Computed values

Calculations on orthorhombic Cu2CdGeSe2Te2 (Fmm2) with MS2 (remark: doubtful: it includes the strain energy of another functional's geometry) yield a formation energy per atom of -0.2 eV/atom. Calculations on Nb4Mo3Pt (Pmmm) with r²SCAN+D3(BJ)-ATM yield a formation energy per atom of -0.3 eV/atom. With PET-OMat-S (machine-learned potential), we obtain for tetragonal Nb-W compound Nb3W2 (I4/mmm) a formation energy per atom of 0.0 eV/atom. Calculations on trigonal InGaPBi (P3m1) with GGA-PBEsol yield a formation energy per atom of -0.1 eV/atom. With HSE06 hybrid DFT, we obtain for tetragonal Zr-Ir-In compound ZrIrIn5 (P4/mmm) (remark: doubtful: it includes the strain energy of another functional's geometry) a formation energy per atom of -0.3 eV/atom. Calculations on tetragonal iron gallium selenide (FeGa2Se4) (I-42m) with GGA-PBEsol yield a formation energy per atom of -0.4 eV/atom. Calculations on rhombohedral V-Pt compound V4Pt (R-3m) with HSE06 hybrid DFT yield a formation energy per atom of -0.4 eV/atom. Calculations on IrSnS (P21/c) with SevenNet-0+D3(BJ) (machine-learned potential) yield a formation energy per atom of -0.6 eV/atom. With PET-OMat-S (machine-learned potential), we obtain for monoclinic Ba4TeSI2 (P2/m) a formation energy per atom of -1.7 eV/atom. Calculations on trigonal Ti3VC2Sn2 (P3m1) with HSE06 hybrid DFT (remark: doubtful: it includes the strain energy of another functional's geometry) yield a formation energy per atom of -0.7 eV/atom. With GGA-PBEsol, we obtain for monoclinic ordered Mg0.25Cd0.25Zn0.5Te0.25Se0.75 (Cm) a formation energy per atom of -0.7 eV/atom. Calculations on orthorhombic ordered Ta1.5Nb1.5Pt (Pmm2) with HSE06 hybrid DFT yield a formation energy per atom of -0.5 eV/atom. With DFT-LDA, we obtain for Mg2GeSn (I4/mmm) a formation energy per atom of -0.1 eV/atom. With r2SCAN meta-GGA, we obtain for Zn4SSe2Te (Pmm2) a formation energy per atom of -0.8 eV/atom. With GGA-PBEsol, we obtain for cubic Mg-Sc-Pt-Zn compound MgScPtZn (F-43m) a formation energy per atom of -0.7 eV/atom. With DFT-LDA, we obtain for monoclinic Ga-Sn compound GaSn2 (C2/m) a formation energy per atom of 0.1 eV/atom. With rMS-RPBEl, we obtain for CoInSn4 (P4/mmm) a formation energy per atom of 0.0 eV/atom. With r²SCAN+rVV10, we obtain for orthorhombic zirconium titanium silicide (Zr2TiSi6) (C222) (remark: doubtful: it includes the strain energy of another functional's geometry) a formation energy per atom of -0.5 eV/atom. With optPBE-vdW, we obtain for tetragonal strontium iridium gallium nitride (Sr2IrGaN) (P4/mmm) a formation energy per atom of -0.6 eV/atom. Calculations on orthorhombic silver antimony sulfide (Pnma) with BEEF-vdW yield a formation energy per atom of -0.2 eV/atom. Experiment gives AgSbS2 (phase not stated) a formation enthalpy of -103 kJ/mol (298 K, EMF). With SevenNet-0 (machine-learned potential), we obtain for V2NbSb (Ama2) a formation energy per atom of -0.1 eV/atom. With PET-OMAD-S+D3(BJ) (machine-learned potential), we obtain for Cu2Al2SSe3 (C2) a formation energy per atom of -0.6 eV/atom. Calculations on rhombohedral Sc-Cu-Ga compound ScCuGa2 (R-3m) with HSE06 hybrid DFT (remark: doubtful: it includes the strain energy of another functional's geometry) yield a formation energy per atom of -0.4 eV/atom. With HSE06 hybrid DFT, we obtain for orthorhombic Ag2AsOF5 (Imm2) a formation energy per atom of -1.6 eV/atom.